Calculated properties

Crystal	System	Theory	Remark	Result
AlMe2(OiPr) adsorbed on bare rutile TiO2(110)	coverage 0.87 per nm², intact	r²SCAN+rVV10	at best metastable, as a reacted form is lower in r2SCAN+rVV10	shortest bond from adsorbate O to surface Ti 1.95 Å; shortest bond from adsorbate Al to surface O 1.84 Å; largest change in Al-O bond length on adsorption 0.215 Å; largest change in C-O bond length on adsorption 0.063 Å; largest change in Al-C bond length on adsorption 0.018 Å
HCOOH/TiN(100), clean surface	0.86 intact molecules per nm²	r²SCAN+rVV10	the program warned about an electronic state; at best metastable, as a reacted form is lower in r2SCAN+rVV10	shortest bond from adsorbate O to surface Ti 2.18 Å; shortest hydrogen bond (O-H···N, from the adsorbate's H to the acceptor) 1.46 Å; largest change in O-H bond length on adsorption 0.136 Å; largest change in C-O bond length on adsorption -0.053 Å; largest change in C-H bond length on adsorption -0.001 Å
EtOH adsorbed on bare C54-TiSi2(001)	0.64 intact molecules per nm²	r²SCAN+rVV10	the thin slab distorts; the surface is metastable, as it has a lower form	shortest bond from adsorbate O to surface Ti 2.13 Å; largest change in C-O bond length on adsorption 0.023 Å